When a (010)-oriented surface of Ga2Ti2O7 (P2_1/c) (14.7-Å-thick slab) is calculated with HSE, the calculated smallest direct gap is 4.875 eV.

When Na2LiWO3F3 (R3) is calculated with r²SCAN, the volume is 12 Å³/atom.

We ran HSE on a (100)-oriented surface of ordered Ga0.2Al0.8N (I-4) (3.5-Å-thick slab) and found that its ionization energy is 6.1 eV.

We ran PBEsol+D3 on a (001)-oriented surface of RbHgSbSe3 (P2_1/c) (4.2-Å-thick slab) and found that its ionization energy is 4.4 eV.

We ran optB88-vdW on a two-dimensional crystal of ZrV2Te6 (C2/m) (1L nanosheet) and found that its work function is 5.1 eV.

When a (11-20)-oriented surface of FeCo2Ni2 (R3m) (6.1-Å-thick slab) is calculated with r²SCAN, the net moment is 1.7 μB/atom.

We ran DFT-LDA on a P substitutional on S (site 1 of 2) in Pb7S3Se4 (C2/m) (1 in every 9 substituted) (remark: doubtful) and found that its substitution energy is 1.8 eV.

We ran GGA-PBEsol on Ba2SrRuO6 (R-3) (remark: not the ground state) and found that its density of states within about 0.4 eV of the Fermi level is 0.407 states/eV per atom, its spin polarisation near the Fermi level is 68.07 % and its largest spin moment on one atom is 1.059 μB.

When a neutral Ni vacancy defect in Ta3Ni (Pm-3n) (cell size N_atoms = 32) is calculated with r²SCAN, the density of states within about 0.4 eV of the Fermi level is 0.958 states/eV per atom.

We ran HSE on CdZn4Se2Te3 (Cm) and found that its shortest distance between two atoms is 2.476 Å.

We ran HSE on a (100)-oriented film of SrCuO2 (thickness ≈ 9 Å) and found that its work function is 2.7 eV.

We ran HSE03 on Ti4CrN4 (I4/m) and found that its net moment is 0.2 μB/atom.

When a (11-20)-oriented surface of Zr2InN (R-3m) (8.1-Å-thick slab) is calculated with HSE (remark: doubtful: it includes the strain energy of another functional's geometry), the surface energy is 1.7 J/m2.

When a neutral Pt vacancy defect (4-fold site) in BaPt2As2 (I4/mmm) (30-atom cell, μi = μi(pure element)) is calculated with HSE (remark: doubtful: it includes the strain energy of another functional's geometry), the defect formation energy is 0.1 eV.

When the (001) surface of ZrAgAl (Cmcm) (10.8 Å film) is calculated with HSE, the calculated band gap is 0.0 eV.

We ran GGA-PBEsol on Cs2KI3 (P-3m1) and found that its calculated band gap is 3.8 eV.

When CaIn2Te4 (Cccm) is calculated with TM, the calculated widest gap near the Fermi level is 1.060 eV and the calculated gap between filled and empty levels is 1.060 eV.

We ran HSE on a Rh substitutional on Co (6-fold site) in Sc3Co2In4 (P-6) (1 in every 6 substituted) (remark: doubtful: it includes the strain energy of another functional's geometry) and found that its substitution energy is -1.7 eV.

When a (010)-oriented surface of RhNiCu2 (C2/m) (3.8-Å-thick slab) is calculated with BLYP, the density of states within about 0.2 eV of the Fermi level is 1.145 states/eV per atom, the spin polarisation near the Fermi level is -34.30 % and the largest spin moment on one atom is 0.763 μB.

When ordered In0.75Ga0.25Te0.25Se0.75 (Cm) is calculated with SCAN+rVV10, the calculated band gap is 0.2 eV.

We ran r²SCAN+D3(BJ) on the (110) surface of Cs5H4Br (C2/m) (13.0 Å film) and found that its surface energy is 0.3 J/m2.

When a (110)-oriented surface of RuCo2Ni2Al5 (P4mm) (6.2-Å-thick slab) is calculated with MACE-MPA-0 (machine-learned potential), the surface energy is 1.9 J/m2.

When an I substitutional on Se in Rh2AgSe4 (I4_1/amd) (1 in every 16 substituted) is calculated with PET-OMat-S (machine-learned potential), the substitution energy is 0.1 eV.

When Fe2RuCo5Ni2 (Cm) is calculated with BEEF-vdW (remark: doubtful: it includes the strain energy of another functional's geometry), the energy of formation is 0.1 eV/atom.